DFT results

ZnInGaO4 (R3m), Bi on Ga's site
functional: DD-RSH-CAM
E_ZPL (hole capture, initial charge +1): 2.37 eV
lattice reorganization energy λ (h⁺ capture, initial q = +1): 1.10 eV
avg. phonon energy (h⁺ capture at q = +1): 74 meV
lower bound on the Huang–Rhys factor S for hole capture in charge state +1: 14.9
classical barrier for nonradiative hole capture in charge state +1: 0.36 eV
luminescence band maximum for radiative capture of a hole by the defect with charge +1: 1.27 eV

amorphous gallium-zinc oxide (1:5 Ga:Zn), O atom (bonded to 2 Ga and 1 Zn; 2.97 Å from the defect) at an O vacancy holding one H (charge +1; as H on metal; the missing O was bonded to 1 Ga and 2 Zn; nearest metals Ga at 1.9 Å, Zn at 2.0 Å, Zn at 2.6 Å, Zn at 2.8 Å and Zn at 2.9 Å)
functional: HSE06 on r2SCAN geometries
remark: such values missed their lab check; a learned potential made the glass; includes a lasting rearrangement of the glass
¹⁷O quadrupolar coupling constant C_Q: 5.12 MHz

C dangling bond (backed by three Si, a C adatom over a second-layer C) near the interface of nitrided SiO2 on the polar faces of 4H-SiC, 0.5 Å into the amorphous SiO2 from interface 1, the Si face, (0001), of 4H-SiC against nitrided SiO2, total charge 0, reaction: C• + H2 → C-H + H
functional: r2SCAN + harmonic transition-state theory
remark: one path at one site in one model; only H's modes are counted; no tunnelling; the same calculation in HSE06 missed its lab check
k_H/k_D for the forward reaction at 125 °C: 3.5
k_H/k_D for the forward reaction at 400 °C: 2.6
factor by which the reverse reaction is faster with hydrogen than with deuterium at 125 °C: 2.4
factor by which the reverse reaction is faster with hydrogen than with deuterium at 400 °C: 1.9

the reaction 8/3 IrAl(s) + Ir(acac)(CO)2(g) → 4/3 Al2O3(s) + 11/3 Ir(s) + 21/4 C(s) + 7/4 CH4(g), acac: acetylacetonate
functional: optB88-vdW//rev-vdW-DF2
remark: this method missed its lab check, putting depositions too far uphill
reaction energy (electronic): -11.88 eV
Δ_rG at 200 °C, p_i = 1 bar for every gas: -11.52 eV
Δ_rG at 300 °C, p_i = 1 bar for every gas: -11.43 eV
Δ_rG at 400 °C, p_i = 1 bar for every gas: -11.33 eV

pair of neutral Ne and Nb atoms in vacuum, lowest electronic state found, relative to the separate atoms
functional: scalar-relativistic ωB97M-V
remark: not checked against measurements
interaction potential at an internuclear distance of 1.1 Å: 44.35 eV
interaction potential at an internuclear distance of 1.2 Å: 29.76 eV
interaction potential at an internuclear distance of 1.3 Å: 19.83 eV
interaction potential at an internuclear distance of 1.4 Å: 12.90 eV
interaction potential at an internuclear distance of 1.5 Å: 8.387 eV
interaction potential at an internuclear distance of 1.6 Å: 5.497 eV

hcp-Os(0001)/hcp-Ru(0001) interface, listed from the bottom up, strained by up to 0.6%, close-packed rows parallel
functional: DFT (r2SCAN)
remark: an idealized interface
areal Bader charge density of the bottom Os: -0.4 e/nm²
areal Bader charge density of the top Ru: 0.4 e/nm²

amorphous HfO2 surface with an OH density of 6.7 nm⁻², (cyclopentadienyl)tris(dimethylamido)hafnium adsorbed on a full inhibitor layer of HCOOH (bound by HCOOH + OH* → CHO2* + H2O; 6.7 per nm²), 1.19 nm² cell, gas at 10 Pa
functional: transition-state theory on optB88-vdW//r2SCAN+rVV10
remark: not checked against measurements; one patch of a glass that a learned potential made; with estimated vibrations
log10 θ_eq of the intact molecule at 250 °C, neglecting reactions: -4.0

bare (0001) face of ruthenium, reaction HfCpCl3 → C5H4Cl3Hf* + H* (by C-H scission; HfCpCl3 = trichloro(cyclopentadienyl)hafnium) at a full inhibitor layer of acetic acid (bound by AcOH → C2H3O2* + ½ H2; 7.6 per nm²), 1.57 nm² cell
functional: rev-vdW-DF2//r2SCAN+rVV10
remark: not checked against measurements; a surface atom is drawn up, over an unknown barrier; from a constrained structure, not a true saddle; the inhibitors move aside, over an unknown barrier
transition-state energy relative to the separated reactants: 6.27 eV
activation barrier from the adsorbed state: 6.64 eV
increase in TS energy caused by the inhibitor, relative to the uninhibited surface, each at its best site: 8.24 eV

TiF3(ads) → TiF2(ads) + F(ads) on Al-terminated γ-TiAl(110)
functional: optB88-vdW//rev-vdW-DF2
remark: this method puts whole depositions too far uphill
reaction energy for separately adsorbed reactants and products: 0.47 eV

α-cristobalite SiO2(101) with 4.9 single silanols per nm², band of the bend of OH bonded to Si (mixed with the bend of OH bonded to Hf and Si; Si-O stretch of OH bonded to Si; the 2nd highest in wavenumber of 3 such; one mode per cell) at the reacting site after the step O-H* + Hf(OMe)4 → O-Hf(OMe)3* + MeOH, 1.6 nm² cell
functional: DFT (PBEsol)
remark: not checked against measurements; the product may have lower forms
integrated IR absorption intensity per cell, polarised along the surface normal: 7.4 km/mol

the gas-phase reaction ZnMe(NC4H8) → ZnMe + NC4H8, NC4H8: pyrrolidino
functional: PBE0-D3(BJ)
remark: not checked against measurements
bond dissociation energy at 298 K (as an enthalpy): 266.5 kJ mol⁻¹
entropy of reaction at 298 K and 1 bar: 154 J/(mol K)

zinc-blende CdS, Sn replacing Cd
functional: DD-RSH-CAM
remark: a further charge may be stable
most positive thermodynamically stable charge state: 2 e
minimum stable charge state: 0.00 e